Simulation summary

## HfZrNbNiSi4 (space group Pm), superlattice with a 1 + 1 repeat
PBE results
density: 7.025 g/cm^3
mean nearest-neighbour distance: 2.483 angstrom
unit-cell parameter a: 5.136 angstrom
unit-cell edge length b: 3.767 angstrom
cell length c: 6.606 angstrom
conventional unit-cell parameter β: 99.22 °

## Nb2Re (space group Fmmm)
r2SCAN results
density: 12.31 g/cm^3
mean nearest-neighbour distance: 2.721 angstrom
unit-cell parameter a: 3.214 angstrom
unit-cell edge length b: 4.596 angstrom
cell length c: 13.59 angstrom
average distance between Nb and its 8 nearest neighbours: 2.805 angstrom

## Ag (space group Fm-3m)
PBE results
density: 10.04 g/cm^3
mean nearest-neighbour distance: 2.933 angstrom
unit-cell parameter a: 4.147 angstrom
average distance between Ag and its 12 nearest neighbours: 2.933 angstrom
measured: density = 10.5 g/cm³ (cubic close-packed), a = 4.08 Å

## Li2NbBiO6 (space group R32), superlattice with a 2 + 2 repeat
PBE results
density: 5.904 g/cm^3
mean nearest-neighbour distance: 1.976 angstrom
unit-cell parameter a: 5.302 angstrom
cell length c: 28.54 angstrom
average distance between Nb and its 6 nearest neighbours: 2.001 angstrom
average distance between Bi and its 6 nearest neighbours: 2.127 angstrom

## LiMgBi (space group P4/nmm)
PBEsol results
density: 5.848 g/cm^3
mean nearest-neighbour distance: 2.886 angstrom
unit-cell parameter a: 4.322 angstrom
cell length c: 7.304 angstrom
average distance between Bi and its 9 nearest neighbours: 2.984 angstrom

## ScInN2 (space group P3m1), superlattice with a 1 + 1 repeat
PBEsol results
density: 5.303 g/cm^3
mean nearest-neighbour distance: 2.107 angstrom
unit-cell parameter a: 3.531 angstrom
cell length c: 5.444 angstrom
average distance between In and its 4 nearest neighbours: 2.153 angstrom
average distance between Sc and its 4 nearest neighbours: 2.099 angstrom

## Al4SbAsBi2 (space group P-4m2), superlattice with a 2 + 2 repeat
PBEsol results
density: 5.207 g/cm^3
mean nearest-neighbour distance: 2.630 angstrom
unit-cell parameter a: 4.339 angstrom
cell length c: 24.48 angstrom
average distance between Sb and its 4 nearest neighbours: 2.667 angstrom
average distance between As and its 4 nearest neighbours: 2.538 angstrom

## In3GaTeSeS2 (space group P3m1), 3 + 3 superlattice
r2SCAN+D3(BJ) results
density: 5.036 g/cm^3
mean nearest-neighbour distance: 2.589 angstrom
unit-cell parameter a: 3.960 angstrom
cell length c: 49.89 angstrom
average distance between Se and its 3 nearest neighbours: 2.591 angstrom
average distance between Te and its 3 nearest neighbours: 2.678 angstrom

## ScYInGaN4 (space group R3m), 1 + 1 superlattice
PBEsol results
density: 6.562 g/cm^3
mean nearest-neighbour distance: 2.249 angstrom
unit-cell parameter a: 3.243 angstrom
cell length c: 31.20 angstrom
average distance between In and its 6 nearest neighbours: 2.322 angstrom
average distance between Y and its 6 nearest neighbours: 2.349 angstrom

## Ni2SnBi (space group P-6m2), 3 + 3 superlattice
r2SCAN results
density: 10.23 g/cm^3
mean nearest-neighbour distance: 2.593 angstrom
unit-cell parameter a: 4.018 angstrom
cell length c: 15.49 angstrom
average distance between Bi and its 6 nearest neighbours: 2.678 angstrom
average distance between Sn and its 6 nearest neighbours: 2.633 angstrom

## NbWSeSTe2 (space group P3m1), superlattice with a 1 + 1 repeat
PBE+D3(BJ) results
density: 8.111 g/cm^3
mean nearest-neighbour distance: 2.588 angstrom
unit-cell parameter a: 3.428 angstrom
cell length c: 12.94 angstrom
average distance between S and its 3 nearest neighbours: 2.456 angstrom
average distance between Se and its 3 nearest neighbours: 2.550 angstrom

## FeW (space group Pm-3m), superlattice with a 1 + 1 repeat
PBEsol results
density: 15.09 g/cm^3
mean nearest-neighbour distance: 2.578 angstrom
unit-cell parameter a: 2.977 angstrom
average distance between W and its 8 nearest neighbours: 2.578 angstrom
average distance between Fe and its 8 nearest neighbours: 2.578 angstrom

## KTlTeCl6 (space group F-43m), superlattice with a 1 + 1 repeat
LDA results
density: 4.213 g/cm^3
mean nearest-neighbour distance: 2.713 angstrom
unit-cell parameter a: 9.727 angstrom
average distance between Tl and its 12 nearest neighbours: 3.440 angstrom
average distance between K and its 12 nearest neighbours: 3.440 angstrom

## Mo2Co3Pt3 (space group P-4m2)
PBE results
density: 14.44 g/cm^3
mean nearest-neighbour distance: 2.649 angstrom
unit-cell parameter a: 3.793 angstrom
cell length c: 7.624 angstrom
average distance between Mo and its 12 nearest neighbours: 2.687 angstrom

## YScIn2Al2N6 (space group P3m1), superlattice with a 2 + 2 repeat
PBEsol results
density: 6.188 g/cm^3
mean nearest-neighbour distance: 2.203 angstrom
unit-cell parameter a: 3.176 angstrom
cell length c: 30.80 angstrom
average distance between Sc and its 6 nearest neighbours: 2.229 angstrom
average distance between Y and its 6 nearest neighbours: 2.325 angstrom

## Ge2TeS3 (space group C2)
PBE results
density: 3.562 g/cm^3
mean nearest-neighbour distance: 2.318 angstrom
unit-cell parameter a: 10.87 angstrom
unit-cell edge length b: 5.852 angstrom
cell length c: 6.245 angstrom
conventional unit-cell parameter β: 120.0 °

## TiReS2Se2 (space group P3m1)
rev-vdW-DF2 results
density: 6.445 g/cm^3
mean nearest-neighbour distance: 2.459 angstrom
unit-cell parameter a: 3.350 angstrom
cell length c: 12.09 angstrom
average distance between Se and its 3 nearest neighbours: 2.549 angstrom

## SnSb (space group P6/mmm), 2 + 2 superlattice
r2SCAN results
density: 7.082 g/cm^3
mean nearest-neighbour distance: 3.068 angstrom
unit-cell parameter a: 3.248 angstrom
cell length c: 12.35 angstrom
average distance between Sn and its 8 nearest neighbours: 3.206 angstrom
average distance between Sb and its 8 nearest neighbours: 3.208 angstrom
measured: SnSb (B1, Fm-3m): density = 6.94 g/cm³

## ZrWSn2Se8 (space group C2/m)
r2SCAN results
density: 5.931 g/cm^3
mean nearest-neighbour distance: 2.615 angstrom
unit-cell parameter a: 13.25 angstrom
unit-cell edge length b: 7.782 angstrom
cell length c: 7.427 angstrom
conventional unit-cell parameter β: 123.2 °

## In2B2N2SbAs (space group R3m), superlattice with a 2 + 2 repeat
PBEsol results
density: 6.204 g/cm^3
mean nearest-neighbour distance: 1.859 angstrom
unit-cell parameter a: 3.536 angstrom
cell length c: 70.61 angstrom
average distance between Sb and its 3 nearest neighbours: 2.257 angstrom
average distance between As and its 3 nearest neighbours: 2.175 angstrom

## Cd4SSeTe2 (space group Pm)
PBE results
density: 5.324 g/cm^3
mean nearest-neighbour distance: 2.675 angstrom
unit-cell parameter a: 6.309 angstrom
unit-cell edge length b: 4.486 angstrom
cell length c: 8.991 angstrom
conventional unit-cell parameter β: 90.03 °

## InAlSbAs (space group P3m1), superlattice with a 1 + 1 repeat
r2SCAN results
density: 4.887 g/cm^3
mean nearest-neighbour distance: 2.619 angstrom
unit-cell parameter a: 4.304 angstrom
cell length c: 7.170 angstrom
average distance between As and its 4 nearest neighbours: 2.596 angstrom
average distance between Sb and its 4 nearest neighbours: 2.725 angstrom

## In2AlGaP4 (space group Pc), superlattice with a 2 + 2 repeat
PBE results
density: 3.967 g/cm^3
mean nearest-neighbour distance: 2.429 angstrom
unit-cell parameter a: 7.031 angstrom
unit-cell edge length b: 8.104 angstrom
cell length c: 7.013 angstrom
conventional unit-cell parameter β: 109.4 °

## Ti2TaNbSi2Ge2 (space group Pmm2), 2 + 2 superlattice
PBE results
density: 7.353 g/cm^3
mean nearest-neighbour distance: 2.700 angstrom
unit-cell parameter a: 2.980 angstrom
unit-cell edge length b: 16.84 angstrom
cell length c: 5.138 angstrom
average distance between Ta and its 12 nearest neighbours: 2.854 angstrom

## CoMn (space group P-6m2)
PBEsol results
density: 9.350 g/cm^3
mean nearest-neighbour distance: 2.411 angstrom
unit-cell parameter a: 2.444 angstrom
cell length c: 3.911 angstrom
average distance between Mn and its 12 nearest neighbours: 2.427 angstrom

## HfZrCN (space group P3m1), superlattice with a 3 + 3 repeat
PBE results
density: 9.879 g/cm^3
mean nearest-neighbour distance: 2.282 angstrom
unit-cell parameter a: 3.225 angstrom
cell length c: 16.56 angstrom
average distance between N and its 6 nearest neighbours: 2.330 angstrom
average distance between C and its 6 nearest neighbours: 2.307 angstrom

## SrCa (space group Pmmn), superlattice with a 2 + 2 repeat
PBEsol results
density: 2.311 g/cm^3
mean nearest-neighbour distance: 3.924 angstrom
unit-cell parameter a: 4.102 angstrom
unit-cell edge length b: 5.472 angstrom
cell length c: 8.177 angstrom
average distance between Ca and its 12 nearest neighbours: 3.996 angstrom

## Cd4TeSSe2 (space group P3m1), superlattice with a 3 + 3 repeat
r2SCAN results
density: 5.396 g/cm^3
mean nearest-neighbour distance: 2.641 angstrom
unit-cell parameter a: 4.371 angstrom
cell length c: 42.81 angstrom
average distance between S and its 4 nearest neighbours: 2.600 angstrom
average distance between Te and its 4 nearest neighbours: 2.788 angstrom

## PtNiGe2 (space group Pmn21)
LDA results
density: 11.50 g/cm^3
mean nearest-neighbour distance: 2.397 angstrom
unit-cell parameter a: 3.570 angstrom
unit-cell edge length b: 5.460 angstrom
cell length c: 5.913 angstrom
average distance between Ge and its 8 nearest neighbours: 2.589 angstrom

## TaNb5C3N3 (space group P31m), superlattice with a 1 + 1 repeat
r2SCAN results
density: 9.185 g/cm^3
mean nearest-neighbour distance: 2.206 angstrom
unit-cell parameter a: 5.246 angstrom
cell length c: 5.488 angstrom
average distance between N and its 6 nearest neighbours: 2.243 angstrom
average distance between C and its 6 nearest neighbours: 2.202 angstrom

## WN (space group P63/mmc)
PBE results
density: 16.02 g/cm^3
mean nearest-neighbour distance: 2.177 angstrom
unit-cell parameter a: 2.857 angstrom
cell length c: 11.61 angstrom
average distance between W and its 6 nearest neighbours: 2.197 angstrom
measured: WN (phase not stated): density = 15940 kg/m³

## SnPbSSe (space group Pmn21), superlattice with a 4 + 4 repeat
rVV10 results
density: 6.405 g/cm^3
mean nearest-neighbour distance: 2.860 angstrom
unit-cell parameter a: 4.265 angstrom
unit-cell edge length b: 24.13 angstrom
cell length c: 4.401 angstrom
average distance between Sn and its 3 nearest neighbours: 2.809 angstrom